First-principles data

Crystal; Symmetry; Theory; Formation energy [eV per atom]; measured
Sr7Cu16GaO24; #1; r²SCAN+U; -1.5; -
Fe14CoGe; #65; r²SCAN; -0.1; -
Cd2SeS; P-4m2; r²SCAN; -0.8; -
SO3; P21/c; r²SCAN+rVV10; -1.2; formation enthalpy = -454.5 kJ/mol (β, 298 K)
LiGaGe-type LiZnSb; -; r²SCAN+rVV10; -0.4; -
Tm10S19; P42/n; r²SCAN+rVV10; -2.1; -
CeHf2N4; #62; r²SCAN+rVV10; -1.9; -
BiSc4Te3; #139; r²SCAN; -1.2; -